First-principles data

Formula  Symmetry  Theory  Bulk modulus B [GPa]
Rb$_3$BiBr$_6$  P2$_1$/c  r2SCAN+rVV10  13
UB  Cmcm  DFT-r2SCAN  196